First-principles data

PBE+U run on MgAgNiF6 [No. 163] finished: enthalpy of formation = -2.46 eV atom⁻¹
PBEsol run on LaMnGa2 [No. 123] finished: enthalpy of formation = -0.25 eV atom⁻¹
PBE run on Ta2NbN3 [No. 44] (remark: doubtful: it includes the strain energy of another functional's geometry) finished: enthalpy of formation = -1.38 eV atom⁻¹
r2SCAN+rVV10 run on HS [No. 225] finished: enthalpy of formation = 1.19 eV atom⁻¹